Simulation summary

chalcopyrite copper gallium telluride [I-42d, #122], substitutional Fe impurity at the Cu site, 1 out of 8 by DFT-HSE06 → substitution energy 0.53 eV
ScTa2Al4 [I4/mmm, #139], substitutional Ti impurity at the Ta site, 1 out of 8 by DFT-r2SCAN → substitution energy -0.20 eV
Ti3Ga [Pmmn, #59], (001) surface plane, 10.2 Å thick layer by r²SCAN+rVV10+SOC → calculated band gap 0.00 eV
Cr3GaHfSe8 [R3m, #160], neutral interstitial H atom, 26-atom host supercell, chemical potentials taken from the elemental phases by DFT-r2SCAN → formation energy 0.92 eV
CaGaBSnO6 [R3, #146] by DFT-PBEsol (remark: doubtful: the cell and its end members may not have kept one structure) → energy of mixing from CaB2SnO6 and CaGa2SnO6 in the R-3 structure 129.2 meV/atom
Au7Ag3 [C2/m, #12] by N12 → volume 17.2 Å³ per atom
ordered Cs2As0.5P2.5 [Cm, #8] by PET-OMat-S (machine-learned potential) → formation energy -0.48 eV per atom
tetragonal silver gallium sulfide, substitutional Nb impurity at the Ag site, 1 out of 8 by PBEsol+DMFT → largest lasting moment of a d shell in the paramagnet 0.911 μB, largest instantaneous moment of a d shell 1.801 μB
Ba2Au [I4/mmm, #139], neutral Ba vacancy, 27-atom supercell by DFT-PBEsol → density of states within about 0.4 eV of the Fermi level 0.910 states/eV per atom
CdAt2 [C2/m] by rVV10 → volume 39.5 Å³ per atom
Ca2Pt4ZnSi3 [P-4m2, #115], substitutional Ag impurity at the Pt site (site 2 of 3), 1 out of 16 by r²SCAN+SOC → density of states within about 0.4 eV of the Fermi level 0.463 states/eV per atom
PdNi6 [R-3m, #166], (11-20) surface plane, 3.8 Å thick layer by DFT-r2SCAN → net magnetic moment 0.77 μB per atom
Ti5Co3 [P4/mmm], Ni substituting for Co (13-fold site), 1 in 12 by DFT-r2SCAN → lattice constant a 2.990 Å, lattice constant c 12.70 Å, mean distance from the doped site to its 13 nearest neighbours 2.750 Å, change in volume per atom 0.026 %
ScHfSn, (100) film, about 8 Å thick ({110} on the underlying tetragonal axes), with Ti for the outermost Sc by HSE12 → calculated band gap 0.00 eV
HfSbTe [Immm, #71], (100) surface plane, 9.6 Å thick layer by DFT-PBEsol → surface energy 1.22 J/m²
CrWN2 [Cm, #8], substitutional Ti impurity at the W site, 1 out of 8 by DFT-PBEsol → lattice constant a 4.899 Å, lattice constant b 2.877 Å, lattice constant c 5.474 Å, mean distance from the doped site to its 6 nearest neighbours 2.131 Å, change in volume per atom -0.796 %
Rb2AgPS4 [P-1, #2], neutral Rb vacancy (7-fold site), 32-atom host supercell, chemical potentials taken from the elemental phases by PBEsol+D3(BJ) (remark: doubtful: it includes the strain energy of another functional's geometry) → formation energy 3.74 eV
Rb2PdH4 [P42/mnm, #136], (100) surface plane, 14.5 Å thick layer by AM05 → ionization potential 4.14 eV
CoNi2Ir [P4/mmm, #123] by DFT-r2SCAN → calculated band gap 0.00 eV
CdHgZnS3 [P1], neutral S vacancy (site 2 of 4), 24-atom cell, from the pure elements by PET-OMAD-S+D3(BJ) (machine-learned potential) → formation energy 1.72 eV
TaW3S5Te3 [Pm], neutral Te vacancy (site 1 of 3), 24-atom cell by HISS → density of states within about 0.4 eV of the Fermi level 0.285 states/eV per atom
WReSeS3, sheet by DFT-PBEsol (remark: doubtful) → work function 4.19 eV
CsRb2Au3SbAs [R3m] by DFT-PBEsol → formation energy -0.45 eV per atom
WIr2Ga [P4/mmm, #123], (110) surface plane, 10.0 Å thick layer by DFT-HSE06 (remark: doubtful: it includes the strain energy of another functional's geometry) → surface energy 2.87 J/m²
AuAg3In2 [P3m1, #156], substitutional Cd impurity at the Ag site (site 4 of 6), 1 out of 24 by DFT-PBEsol → density of states within about 0.4 eV of the Fermi level 0.327 states/eV per atom
Ca2Al2O5 [Ima2], Ru substituting for Al (4-fold site), 1 in 8 by DFT-HSE06 (remark: doubtful) → calculated widest gap near the Fermi level 2.748 eV
InCu3O2 [Cmce, #64], (110) surface plane, 9.2 Å thick layer by HSEsol (remark: doubtful: it includes the strain energy of another functional's geometry) → surface energy 0.58 J/m²
HfTa2Nb2, (0001) film, thickness: approx. 10 Å, indexing: ordered cell, substitution: Ti for outermost Ta by DFT-HSE06 → density of states within about 0.2 eV of the Fermi level 0.812 states/eV per atom, spin polarisation near the Fermi level 1.43 %, largest spin moment on one atom 1.456 μB
V5BGe3 [P63/mcm, #193] by DFT-r2SCAN → lattice constant a 7.302 Å, lattice constant c 4.905 Å
Cs2CuAs [Cmcm] by DFT-r2SCAN → bulk modulus 18 GPa
Fe4Ni, (10-11) film, about 8 Å thick ({733} on the underlying cubic axes) by GAM → work function 3.99 eV
Au2AgIn [I-4m2, #119] by PET-OMAD-S (machine-learned potential) → formation energy -0.13 eV per atom